BeSnF4 in P4/n
functional: rev-vdW-DF2
exfoliation energy per unit area: 24.4 meV/Å²

CrI2 in Pmmn
functional: DFT (PBE)
net magnetization: 0.00 μB/atom